scandia [R-3c], ion: Li, by: interstitial, directions: 1 by a learned potential (on structures that it relaxed and DFT didn't) => Em (Li_i, lowest-barrier path, MLIP) 1.40 eV
Cr2O3 [R-3c], ion: Li, by: interstitial, directions: 1 by a learned potential (on structures that it relaxed and DFT didn't) => Em (Li_i, lowest-barrier path, MLIP) 2.41 eV